DFT results

ScCaP (I4/mmm) | DFT (r2SCAN) | interband part of Im ε(ω) at a photon energy of 3 eV 10 | interband part of Im ε(ω) at a photon energy of 5 eV 9.6
Sc3CSbN (P-3m1) | DFT (r2SCAN) | shear modulus of elasticity 72.1 GPa | E-modulus 179 GPa | Poisson's ratio ν 0.24 | volumetric mass density 4.96 g/cm³ | B 115 GPa | universal elastic anisotropy index 0.13
Cu9Sr3Si2 (Immm) | DFT (r2SCAN) | Cu 3d electron count per atom (filled states) 9.8 | Cu 3d-band center vs. EF (occupied states) -3.18 eV | Si 3p electron count per atom (filled states) 3.7 | Si 3p-band center vs. EF (occupied states) -3.24 eV
La3Bi7 (Cmmm) | r2SCAN+rVV10 | absorption cross section per particle volume (C_abs/V) for a small sphere immersed in water, 400 to 700 nm 13 μm²/μm³ | absorption cross section per particle volume (C_abs/V) for a small sphere immersed in water, 700 to 1350 nm 4.4 μm²/μm³